Calculated properties

Crystal & System & Method & Remark & Formation energy of the O-rich interface from the stoichiometric one, referenced to O₂ at 0 K without correction [eV per O added] \\
\hline
a shorted capacitor of polar (Pca21) Hf0.5Zr0.5O2 (001) between W(110) electrodes & 8 cation planes thick, ordered alloy, bcc W strained to fit the film, abrupt single-domain model, polarization counted from cubic fluorite, with 1/2 O added for each outermost cation at its top interface, polarized away from the top interface & LDA on r²SCAN+rVV10 geometries & not checked against measurements; includes any change in the interface's reconstruction & -4.31 \\
zero-bias junction of FE Hf₀.₅Zr₀.₅O₂(001) (Pca2_1) with Ti-terminated TiN(111) on both sides & 8 cation planes thick, ordered alloy, rock-salt TiN strained to fit the film, abrupt single-domain model, polarization counted from cubic fluorite, with 1 O added for each outermost cation at its top interface, polarized toward the top interface & PBEsol on r²SCAN+rVV10 geometries & not checked against measurements; the reference film became distorted at an interface; includes any change in the interface's reconstruction & -4.95 \\
MFM capacitor at V = 0 (film: Pca21 Hf₀.₅Zr₀.₅O₂ (001), both electrodes: Mo (110)) & bcc molybdenum constrained to the film's in-plane cell, ordered alloy 8 cationic layers thick, one domain, sharp interfaces, 1/2 surplus oxygen per outer-layer cation on the top-electrode side, polarization defined against cubic fluorite and pointing to that side & r²SCAN+rVV10 & not checked against measurements; includes any change in the interface's reconstruction & -4.55 \\